DFT results

A neutral native Zn interstitial (Zn_i) in ZnCd2SSe2 (Pm) (48-atom simulation cell) was studied in PBEsol+D3(BJ), where its calculated widest gap near the Fermi level equals 0.350 eV and its calculated gap between filled and empty levels equals 0.350 eV.

Within HSE06, a neutral H interstitial (H_i) in Ge2OF4 (Cc) (supercell size: 28 atoms, reference: pure elements) (remark: doubtful: it includes the strain energy of another functional's geometry) is found to have a formation energy of 0.8 eV.

A substitutional Cu impurity at the Ni site (Cu_Ni) in AlNiRuTi (F-43m) (1 in every 8 substituted) was studied in PBEsol, where its substitution energy equals 0.8 eV.

Within r2SCAN, the Cd4MgSe5 (100) surface (I-4) (d_slab = 9.6 Å) is found to have a surface energy of 0.7 J/m².

Within r2SCAN, the VZr3HfN5 (110) surface (I4mm) (d_slab = 6.7 Å) (remark: not the ground state) is found to have a net magnetic moment of 0.2 μB per atom.

TiRhCoSn (F-43m) was studied in rVV10 (remark: not the ground state; doubtful: it includes the strain energy of another functional's geometry), where its formation energy equals -0.4 eV per atom.

Within PBEsol, V substituting for Mn in CrMnAs (P4/nmm) (1 in 8) is found to have a lattice constant a of 3.583 Å, a lattice constant c of 6.076 Å, a mean distance from the doped site to its 9 nearest neighbours of 2.598 Å and a change in volume per atom of -0.053 %.

the NiAs-type aluminum monophosphide (11-20) surface (d_slab = 7.2 Å) was studied in WC, where its density of states within about 0.4 eV of the Fermi level equals 0.281 states/eV per atom.